1. cubic Fe7 In1 N2 [Fm-3m], oxygen atom occupying a nitrogen lattice site, substitution level 1/8: DFT-PBEsol substitution energy -0.35 eV
2. tetragonal Al1 As4 Ga2 In1 [I-42m], germanium atom occupying a gallium lattice site, substitution level 1/10: SevenNet-0 (machine-learned potential) substitution energy 0.74 eV